Simulation summary

Ag1 Li1 Sc2 Se4 (space group I4̄, #82) by PET-OMAD-S (machine-learned potential) => polycrystalline shear modulus in the Voigt-Reuss-Hill approximation 8.42 GPa, modulus of elasticity (Hill average) 23.60 GPa, elastic stiffness coefficient c11 46.68 GPa, elastic stiffness coefficient c12 34.79 GPa, elastic stiffness coefficient c13 36.60 GPa, elastic stiffness coefficient c33 49.92 GPa